Simulation summary

formula  space group  system  functional  remark  result
Ti3Si3N8  P-6  -  DFT-PBEsol  -  effective mass of electrons 1.19 m_0
trigonal SnZnO₂  P3m1  -  DFT-PBE  -  effective mass of electrons 0.62 m_0
Ti4NbN5  R-3m  -  DFT-PBEsol  -  formation energy -1.81 eV/atom
rhombohedral perovskite KNbO₃  -  +0.5% uniaxial strain along [11-20]  DFT (r2SCAN)  doubtful  hole effective mass (harmonic mean over directions) 1.622 m_0
tetragonal perovskite SrNbO₃  I4/mcm  -  DFT-PBEsol  -  formation energy -2.95 eV/atom
orthorhombic TiZr₂NbSi₄  Pmm2  -  DFT-PBEsol  -  density of states N(E) averaged over approximately EF ± 0.2 eV 0.458 states/eV per atom
tetragonal Co₃Ni₃Cd₂C₂  P4mm  +1.5% biaxial strain in the (110) plane, other dimensions held  DFT (LDA)  -  density of states N(E) averaged over approximately EF ± 0.2 eV 0.766 states/eV per atom; maximum local spin moment 0.001 Bohr magnetons
In3Ga2AlN6  P3m1  +0.5% uniaxial strain along [0001]  DFT-PBEsol  doubtful: the gap is so narrow that the bands may be crossed or inverted  calculated Eg 0.05 eV
rhombohedral Pd₃Au₃Sn₂  R3̄m  -  PET-OMat-S (machine-learned potential)  -  cell volume per atom 18.1 Å^3/atom
orthorhombic TiTaGeSi₃  C222  -  DFT-PBEsol  -  formation energy -0.56 eV/atom
rhombohedral ordered ScGa₀.₅Al₀.₅O₃  R3  +1.5% biaxial strain in the (0001) plane  MS2  doubtful  hole effective mass (harmonic mean over directions) 1.125 m_0
hexagonal La₇Ir₃  P6₃mc  -  DFT (r2SCAN)  -  formation energy -0.64 eV/atom
orthorhombic TaW  Cmmm  -1.2% biaxial strain in the (100) plane  EAM (force field)  -  cell volume per atom 16.6 Å^3/atom
trigonal Li₃LaBi₂  P3̄m1  +1% biaxial strain in the (0001) plane  DFT-PBEsol  without LO-TO splitting  top zone-centre optical mode 347 1/cm
monoclinic ordered Sn₀.₇₅Si₀.₂₅O₂  C2/m  -  hybrid DFT (HSE06)  -  calculated lowest direct band-gap energy E_dir 2.820 eV
hexagonal ordered InGa₀.₅Al₀.₅S₃  P6̄m2  at 0.5 GPa  HSE06@PBE  -  calculated Eg 1.33 eV